DFT results

| crystal | space group | system | lab value | functional | result |
|---|---|---|---|---|---|
| Ba2SnPb3O6 | P1 | - | - | PBEsol | volume per atom 21 Å³/atom |
| SrCaF<sub>4</sub> | Cmmm | - | - | PBEsol | lowest zone-center optical phonon frequency (negative if imaginary) 43.04 cm⁻¹; orientationally averaged electronic relative permittivity ε<sub>r</sub>,∞ 2.108; directionally averaged long-wavelength refractive index 1.452 |
| zircon-type yttrium vanadate | - | - | band gap 3.8 eV | LC-ωPBE | calculated band gap 9.9 eV |
| Cu<sub>2</sub>GeSTe<sub>2</sub> | Imm2 | - | - | r2SCAN+D3(BJ)-ATM+SOC | volume per atom 23 Å³/atom |
| ZrIr7 | Fm-3m | - | - | PBEsol | formation enthalpy -0.3 eV atom⁻¹ |
| SrAgSb | P6<sub>3</sub>mc | constrained to the CaAgSb lattice | - | r2SCAN | average nearest-neighbor distance ⟨d<sub>NN</sub>⟩ 2.916 Å; average Sr-site bond length (14 nearest neighbors) 3.427 Å |
| BaPdCdGa | R3m | - | - | HSE06 | density of states N(E) averaged over approximately E<sub>F</sub> ± 0.2 eV 0.482 states/eV per atom; mean Fermi velocity ⟨v<sub>F</sub>⟩ 6.121 10⁵ m/s; VRH shear modulus G 17.77 GPa; polycrystalline Young's modulus (Hill) 47.09 GPa; elastic stiffness constant C<sub>11</sub> 85.34 GPa; elastic stiffness constant C<sub>12</sub> 42.28 GPa |
| CaPtH2 | R-3m | - | - | PBEsol | conduction-band effective mass 0.19 m0 |